Calculated properties

formula, symmetry, case, theory, remark, γ_surf [J m⁻²]
barium silicide (BaSi₂), P4₃32, (100) slab, GGA-PBE, -, 0.7
(103) BaNiSn₃ surface, I4mm, NSP calculation, GGA-PBE, -, 0.6
BiBrCl6, C2, (001) surface, vdW-DF3-opt2, -, 0.1
(112̄) BaPdTl surface, C2/m, -, r²SCAN, -, 0.5
(0001) SnGeO₃ surface, R3̄, -, vdW-DF-cx, -, 0.1
(111) L12 CuAu₃ surface, -, -, GGA-PBE, -, 0.8
(011̄1) Sr₂IrB surface, P3̄m1, -, r²SCAN, perhaps lowered by a distortion, 0.8
NaSr2Pd2, Immm, "(011) surface, another cut", r²SCAN, perhaps lowered by a distortion, 0.5
calcium diantimonide (CaSb₂), P2₁/m, (101) slab, GGA-PBE, -, 0.4
(0001) PbPt₂O₆ surface, P3̄1m, -, r2SCAN+rVV10, -, 0.2
(101̄0) D019 ZrNi₃ surface, -, NSP calculation, r²SCAN, -, 2.3
(100) LiPt₂Al surface, Fm3̄m, -, r2SCAN+rVV10, -, 1.9
(111) BaY₂NiO₅ surface, P4/mbm, NSP calculation, r²SCAN, may be polar, 1.6
β-PbO2, P42/mnm, (100) surface, r2SCAN+rVV10, -, 1.2
(001) LaIrZnGeSb surface, P4/nmm, -, r²SCAN, -, 0.7
(112) ThPtAlGe₂ surface, I4mm, -, r2SCAN+rVV10, -, 1.1
CaRhSi3, I4mm, (100) surface, r²SCAN, -, 1.1
(112) CaPtZnSi₂ surface, I4mm, -, r²SCAN, -, 0.9
(011̄2) CaLa₂TiO₆ surface, R3̄, -, r²SCAN, -, 1.1
(001) AcMgSi surface, P4/nmm, -, r²SCAN, -, 0.8
(110) Pb₃Bi surface, Pm3̄m, -, r2SCAN+rVV10, -, 0.5
Nb2Sn5, F222, (001) surface, r2SCAN+rVV10, -, 0.4
Lu2Y2ON3, P4/mmm, (001) surface, GGA-PBE, -, 1.1
(100) NaGa₄ surface, I4/mmm, -, r²SCAN, -, 0.7
(0001) CsBaAu₄ surface, P6/mmm, alt. termination, r²SCAN, -, 0.5
(001) BaThPt₂ surface, Pmmn, -, r2SCAN+rVV10, -, 0.4
(0001) HgSnCl₆ surface, P312, alt. termination, r2SCAN+rVV10, may be polar, 0.7
(101) Ba₂Pt surface, Pnnm, -, GGA-PBE, -, 0.5
(010) Lu₂HgS₄ surface, Pnma, -, r2SCAN+rVV10, perhaps lowered by a distortion, 0.8
(110) Ca₆GaBiO₂ surface, Fm3̄m, alt. termination, r²SCAN, -, 1.1
Zr11Te8, P2/m, (101) surface, r2SCAN+rVV10, -, 0.9
(001) ThCr2Si2-type BaRu₂As₂ surface, I4/mmm, alt. termination, GGA-PBE, -, 0.8